r²SCAN with HSE06 band edges run on PdSeO4 in C2/c, O vacancy, site 8f at 0.18 0.08 0.78 (remark: further charges may be stable) finished: unpaired electrons (charge 0) = 0.00, unpaired electrons (charge -1) = 1
r²SCAN+rVV10 with HSE06 band edges run on Ag2GeTe2S in #36, Ni_Ge defect (remark: further charges may be stable) finished: unpaired electrons (charge -1) = 3, unpaired electrons (charge -2) = 2